{"formula": "reaction CpH* → (Cp)* + H* on Si-terminated MnP-type RhSi(011) (axes b < a < c)", "xc": "harmonic transition-state theory on RPBE//rev-vdW-DF2", "log10 of the forward rate constant in s⁻¹ (200 °C)": 2.6, "log10 of the forward rate constant in s⁻¹ (300 °C)": 4.6, "log10 of the forward rate constant in s⁻¹ (400 °C)": 5.9, "log10 of the backward rate constant in s⁻¹ (300 °C, per site at unit coverages)": 5.5, "log10 of the reaction probability per collision from the gas (300 °C)": -8.9}
{"formula": "the reaction SiCl4* → SiCl3* + Cl* on Ru(0001)", "xc": "r2SCAN+rVV10//rev-vdW-DF2", "remark": "not checked against measurements", "reaction energy (each species adsorbed separately) [eV]": -2.58}
{"formula": "amorphous mixed oxide of indium, gallium and zinc in the atomic proportions 1:2:1", "case": "O atom (neighbours Ga at 1.86 Å (which has 4 O), Zn at 1.97 Å (4 O), Ga at 2.14 Å (5 O), In at 2.37 Å (6 O)), defect-free, melt-quenched sample 3, broadened by 1 eV, energy scale aligned to the experimental peak of ZnO", "xc": "LAK with a full core hole on r2SCAN geometries", "remark": "such values missed their lab check; a learned potential made the glass", "onset of the O K-edge absorption (where the cross-section reaches 0.25 Mb) [eV]": 531.98, "centroid of the O K-edge absorption (over 528 to 548 eV) [eV]": 538.58, "peak energy of the O K-edge absorption (1st of 3 peaks) [eV]": 535.6, "peak energy of the O K-edge absorption (2nd of 3 peaks) [eV]": 540.2, "peak energy of the O K-edge absorption (3rd of 3 peaks) [eV]": 545.8}
{"formula": "gas-phase silylation reaction SnCl4 + SiH2Cl2 → Sn(SiHCl2)Cl3 + HCl", "xc": "ωB97X-D3(BJ)", "Sn-Cl distance (reacting bond in the first reactant) [Å]": 2.28, "Sn-Cl Mayer bond order (reacting bond in the first reactant)": 1.04, "Hirshfeld charge on the Sn in the first reactant [e]": 0.56, "H-Si distance (reacting bond in the second reactant) [Å]": 1.47, "H-Si Mayer bond order (reacting bond in the second reactant)": 0.94}
{"formula": "D022 NbPd3", "sg": "I4/mmm", "xc": "TASK", "remark": "not checked against measurements", "Fermi surface area summed over both spins [Å⁻²]": 23.2, "mean Fermi velocity [×10⁵ m/s]": 5.88, "density of states at the Fermi level [states/(eV atom)]": 0.446}
{"formula": "ZnInGaO4", "sg": "R3m", "case": "vacancy on O's site, ordered model, (1 Ga + 3 In)-coordinated O site, neutral, 1e20 defects/cm³", "xc": "r2SCAN + T-matrix and Boltzmann transport", "remark": "this method missed its lab check; the real, disordered material conducts heat much less well; a lower structure may have been missed; this charge state may not be the stable one", "lattice thermal conductivity at 300 K (perpendicular to c) [W/(m K)]": 19.4, "lattice thermal conductivity at 300 K (along c) [W/(m K)]": 14.9}
{"formula": "thermal ALD of TiSi2 on Si-terminated C54-TiSi2(111) from Ti(N(CH3)2)2Cl2, then SiH2I2", "case": "doses: 10 Pa for 2 s then 100 Pa for 10 s, with 5 s purges", "xc": "a mean-field microkinetic model on r2SCAN+rVV10//rev-vdW-DF2 (worse than guessing on published processes)", "remark": "this model missed its lab check; growth from the precursor alone may be false; the model has no sink for the precursor's carbon, so any that stays limits growth; some by-products' volatility is assumed; saturation is unsure, as dense layers rebuild the surface; no growth of TiSi2, with solid SiC favoured; that may be false, as this functional puts deposition too far uphill", "net Si growth per cycle (100 °C) [atoms/nm²]": 0.00, "net Ti growth per cycle (100 °C) [atoms/nm²]": 0.00, "net Si growth per cycle (200 °C) [atoms/nm²]": 0.00, "net Ti growth per cycle (200 °C) [atoms/nm²]": 0.00}
{"formula": "Rh(NH2)3(g) dissociating to Rh(NH2)2(g) and NH2(g)", "xc": "r2SCAN-D4//ωB97X-D3(BJ)", "remark": "not checked against measurements", "bond dissociation energy at 0 K [eV]": 3.05}